First-principles data

r2SCAN predicts that nitrogen substituting for selenium in 2H-tungsten(IV) selenide (2H polytype, at the measured lattice, charge -1, C3v symmetry, local vibrational mode: the highest of 3, 2-fold degenerate) has an isotope shift of the harmonic wavenumber (¹⁵N in place of ¹⁴N at the defect's N) of -18.7 cm-1.

r2SCAN predicts that a Ga atom (bonded to 4 O at 1.82 to 1.87 Å) in amorphous Ga-Zn oxide (Ga:Zn = 2:1) (defect-free, quenched sample 3) (remark: such values missed their lab check; a learned potential made the glass) has a quadrupole coupling C_Q of ⁷¹Ga of -11.3 MHz and a field-gradient asymmetry η of 0.38.

r²SCAN ΔSCF on r²SCAN+rVV10 geometries predicts that a surface O atom (bonded to 3 Hf, and to Zn of the adsorbate; 1.4 Å below the adsorbate-free surface's top heavy atom) beside intact adsorbed ZnMe2 on hydroxylated m-HfO2(-111) slab with 2.3 singly coordinated and 2.3 bridge-bonded OH groups per nm² of surface (adsorbate coverage of 0.76 per nm²) (remark: its lab check passed, but had no case like this) has a core-level O 1s binding energy (from the vacuum level of the adsorbate-free surface, calibrated to one measured line) of 534.95 eV, a core-level O 1s binding-energy shift (relative to the substrate's own line) of -0.26 eV, an initial-state part of the O 1s shift (relative to the substrate's own line) of -0.24 eV and a final-state (screening) part of the O 1s shift (relative to the substrate's own line) of -0.02 eV.

LDA on r²SCAN+rVV10 geometries predicts that a freestanding (-111)-oriented monoclinic Hf0.5Zr0.5O2 (P21/c) thin film with a thickness of 6 cation layers (Hf and Zr in alternate planes, with 2 H2O taken up on each face, doped with 1 Sr for Hf and 1 O vacancy per 44 Å² cell, dopants in the outermost cation layer at the face with the higher vacuum level before doping) (remark: not checked against measurements) has a solution energy (taking up rock-salt SrO and giving off monoclinic HfO2) of -0.578 eV per Sr.

PBE0-D3(BJ) predicts that the gas-phase reaction Hf(iPr)(OMe)3 → Hf(OMe)3 + iPr (remark: not checked against measurements) has a reaction entropy at 298 K and 1 bar of 193 J/(mol K).

binary-encounter-Bethe (BEB) theory on G0W0 levels//ωB97X-D3(BJ) gives gaseous WSF4 (name: tetrafluorosulfidotungsten) (remark: not checked against measurements) a peak total electron-impact ionization cross section of 11.9 Å² and an electron energy at the peak of the ionization cross section of 98 eV.

optB88-vdW//rev-vdW-DF2 gives Al(C2H5)3 on Al/Ir-terminated IrAl(110) in the presence of preadsorbed fluorine (9.8 × 10¹⁴ atoms/cm²) (lateral cell area: 1.02 nm²) (remark: the same calculation in rev-vdW-DF2 missed its lab check on clean surfaces; the surface itself rearranges; an adsorbed state may be short-lived; it may split as it lands; the layer has a lower arrangement that the search missed; the search may have missed a lower arrangement of the layer; may include a further rebuilding of the surface) an adsorption energy (negative if bound) of -2.23 eV.

r2SCAN predicts that a free-standing 0.85 nm thick (110) film of gold dialuminide [Fm-3m, cubic] (4-layer slab) has a relaxed interlayer spacing (layers 1 and 2 from the top) of 2.082 Å, a relaxed interlayer spacing (layers 2 and 3 from the top) of 2.114 Å and a relaxed interlayer spacing (layers 3 and 4 from the top) of 2.082 Å.

rev-vdW-DF2 predicts that cyclo[CCHCHCHCH] adsorbed on Al/Cu-terminated η2-CuAl(001) (axes b < c < a) has a net Bader charge on the adsorbate of -1.46 e, a work function change on adsorption (one adsorbate per 1.23 nm²) of 0.00 eV and a highest harmonic wavenumber of the adsorbate of 3125 cm-1.

harmonic transition-state theory on RPBE//rev-vdW-DF2 gives CH3OH* → CH2OH* + H* on Ru(10-15) already carrying 8.9 × 10¹⁴ O adatoms/cm² (lateral cell area: 1.35 nm²) (remark: the layer rearranges into a higher form than its reference, and a lower one may exist; the search may have missed a lower arrangement of the layer; any barrier to entering the layer is left out) a log10 of the reaction probability per collision from the gas (300 °C, if the layer doesn't block it) of -9.5.

r²SCAN + T-matrix and Boltzmann transport predicts that arsenic substituting for silicon in β-trisilicon tetranitride (q = -3, As relaxed off-site to a vacancy–interstitial-like geometry, no electron–phonon scattering, defect density 1e20 cm⁻³, isotropic average) (remark: this method missed its lab check on dopants that give free carriers; this method makes the pure crystal's conductivity far too high) has a lattice thermal conductivity at 300 K (with only the defect's mass change) of 120 W/(m K).

r2SCAN gives an O atom (bonded to 3 Ga; 3.12 Å from the defect) at an O vacancy (charge +2; the missing O was bonded to 3 Ga; nearest metals Ga at 2.2 Å, Ga at 2.3 Å, Ga at 2.4 Å, Ga at 2.9 Å and Ga at 3.3 Å) in amorphous Ga-Zn oxide (Ga:Zn = 5:1) (remark: such values missed their lab check; a learned potential made the glass) a quadrupole coupling C_Q of ¹⁷O of 5.35 MHz and a field-gradient asymmetry η of 0.47.

r2SCAN gives an O atom (bonded to 3 Ga; 3.93 Å from the defect) at interstitial H (charge -1; as a hydroxyl; nearest metals Ga at 2.1 Å, Ga at 2.3 Å, In at 2.4 Å, Zn at 2.7 Å and Zn at 3.2 Å) in amorphous In-Ga-Zn-O (In:Ga:Zn = 2:3:1) (remark: such values missed their lab check; a learned potential made the glass; the structure isn't a minimum in HSE06; metals trap two of the electrons, and in HSE06 such forms are almost never as stable as charge +1) a quadrupole coupling C_Q of ¹⁷O of 5.11 MHz and a field-gradient asymmetry η of 0.04.

HSE06 on r²SCAN geometries gives a Zn atom (neighbours O at 1.88, 1.96 and 2.02 Å; H at 1.68 Å; nearest metal Zn at 2.72 Å; 1.68 Å from the defect) at an O vacancy holding two H (charge +2; as one H on metal and a hydroxyl; the missing O was bonded to 1 In and 3 Zn; nearest metals Zn at 1.7 Å, In at 1.9 Å, Zn at 2.2 Å, Zn at 2.7 Å and In at 3.3 Å) in amorphous In-Zn-O with In:Zn = 1:2 (remark: such values missed their lab check; a learned potential made the glass) a quadrupole coupling C_Q of ⁶⁷Zn of -24.2 MHz and a field-gradient asymmetry η of 0.41.

rev-vdW-DF2 with HSE06 band edges gives interstitial Ru in rock-salt PbSe [Fm-3m] (with the pure elements as reservoirs) (remark: a lower state may be missing; not checked against measurements) a formation energy with Fermi level in mid gap of 3.14 eV and a most stable charge with Fermi level in mid gap of 1 e.

r²SCAN+rVV10 gives the reaction AlMe3 → AlMe2* + Me* (dissociative adsorption) on bare Ge(100) showing the p(2×2) buckled-dimer structure (lateral cell area of 1.28 nm²) (remark: this method missed its lab check on barriers; no saddle was found; the barrier from the intact adsorbed state is unknown) an activation barrier (from the start of the path) of 0.00 eV.